Calculated properties

Q: What does r²SCAN+rVV10 give for Al₂₀Cu₄S₃₁Te (P1)?
A: The volumetric mass density is 2.78 g/cm³, the energy above the convex hull of competing phases is 45 meV/atom and the atomisation energy per atom is 4.50 eV atom⁻¹.